Calculated properties

## ScTaC2 [R-3m], (10-14) surface
DFT-r2SCAN results
work function: 4.19 eV

## Hf3GeN2 [P6_3/mmc], (10-12) surface
DFT-r2SCAN results
work function: 3.67 eV

## Sc2GeS [I4_1/amd], (001) surface
DFT-r2SCAN results
work function: 4.15 eV

## Sc2Zr3Ge4 [P2_1/c], (100) surface
DFT-r2SCAN results
work function: 4.76 eV

## WOs3 [P63/mmc], (10-10) surface
DFT-r2SCAN results
work function: 5.00 eV

## Zr3P [P4_2/n], (110) surface
DFT-PBEsol results
work function: 3.21 eV

## Ta5Sn4 [I4/m], (110) surface
DFT-r2SCAN results
work function: 4.51 eV

## NbGe [P2_13], (201) surface
DFT-r2SCAN results
work function: 4.23 eV

## Ag5Ga [C2/m], (13-1) surface
r2SCAN+rVV10 results
work function: 4.66 eV

## titanium diarsenide (TiAs2) [Pnnm], (110) surface
DFT-r2SCAN results
work function: 4.75 eV

## FeRh2Cd [P4/mmm], (103) surface
DFT-r2SCAN results
work function: 4.36 eV

## discandium carbide (Sc2C) [P-3m1], (01-13) surface
r2SCAN+rVV10 results
work function: 3.37 eV

## DyPt2In [P6_3/mmc], (10-16) surface
DFT-r2SCAN results
work function: 3.59 eV

## Hf2V3Co [R-3m], (12-32) surface, no spin
DFT-r2SCAN results
work function: 3.82 eV

## Ni5SbSe2 [I4/mmm], (001) surface, no spin
r2SCAN+rVV10 results
work function: 4.85 eV

## NbZnGa2 [P4/mmm], (111) surface
r2SCAN+rVV10 results
work function: 4.58 eV

## Hf2Ti3Ga4 [P2_1/c], (001) surface
DFT-r2SCAN results
work function: 4.02 eV

## ZrRh3B [Pm-3m], (111) surface
DFT-r2SCAN results
work function: 4.96 eV

## PbSn2As2 [R-3m], (0001) surface
r2SCAN+rVV10 results
work function: 4.17 eV

## ScAuAl2 [Cmcm], (021) surface
r2SCAN+rVV10 results
work function: 3.88 eV

## L21 Ni2VAl, (331) surface, no spin
DFT-r2SCAN results
work function: 4.66 eV

## Fe3AlGe [R-3m], (01-12) surface
DFT-r2SCAN results
work function: 4.47 eV

## Ti3CN2 [Immm], (103) surface
DFT-r2SCAN results
work function: 3.11 eV

## ThWGe2 [Pnma], (011) surface
r2SCAN+rVV10 results
work function: 3.31 eV